1T-HfSe2 [P-3m1]; optB88-vdW; lowest zone-center optical phonon frequency (negative if imaginary): 90.66 cm^-1
ScY2AlO6 [No. 187], on the lattice of ScIn2AlO6; DFT-PBE; calculated band-gap energy: 2.99 eV